| Crystal | Symmetry | Case | Functional | Calculated bandgap energy [eV] | experiment |
|---|---|---|---|---|---|
| C10H8Cl2F2N2Pt | P-1 | at 1 GPa | r2SCAN+D3(BJ)-ATM+SOC | 2.39 | - |
| orthorhombic antimony sesquioxide | Pccn, no. 56 | - | DFT (PBEsol) | 1.84 | optical gap = 3.3 eV (orthorhombic) |